CsRbS (P4/nmm)
functional: r2SCAN+rVV10
effective hole mass parallel to the ab plane: 3.9 m0
hole effective mass along the c axis: 2.8 m0

CsBe2Cl5 (C2)
functional: r2SCAN+rVV10
atomic volume: 24 Å3/atom

Mg3Cr2Al18 (Fd-3m)
functional: r²SCAN
net magnetization: 0.1 μB per atom

KErMo$_{2}$O$_{8}$ (Pbcn)
functional: r²SCAN
average Bader charge of K: 0.90 e
average Bader charge of Er: 2.29 e
average Bader charge of Mo: 2.75 e
average Bader charge of O: -1.09 e